DFT results

We ran r²SCAN on a Zn atom (bonded to 4 O at 1.96 to 2.04 Å) in amorphous In-Ga-Zn oxide (In:Ga:Zn = 2:1:3) (defect-free, quenched sample 4) (remark: such values missed their lab check; a learned potential made the glass) and found that its zinc-67 quadrupolar coupling C_Q is 16.5 MHz and its asymmetry ηQ of the quadrupole coupling tensor is 0.23. When the complex formed by Ca replacing Hf and an interstitial Cu atom (Ca_Hf–Cu_i) in monoclinic HfO2 in P21/c (charge state -1) is calculated with r²SCAN (remark: such values missed their lab check), the initial-state ΔBE(O 1s) vs. defect-free crystal (single atom at r = 3.1 Å from defect center) is -0.09 eV, the initial-state O 1s core-level binding-energy shift relative to the perfect crystal (single atom 3.3 Å from the defect center, lower value of the 2 inequivalent sites at that distance) is -0.50 eV, the initial-state O 1s core-level shift (CLS, binding-energy scale) from pristine bulk for one atom in the shell 3.3 Å from the defect center, higher in value of the shell's 2 site classes is 0.44 eV, the initial-state ΔBE(O 1s) vs. defect-free crystal (single atom at r = 3.4 Å from defect center) is -0.68 eV, the initial-state ΔBE(O 1s) vs. defect-free crystal (single atom at r = 3.9 Å from defect center) is -0.14 eV and the initial-state ΔBE(O 1s) vs. defect-free crystal (single atom at r = 5.0 Å from defect center) is -0.34 eV.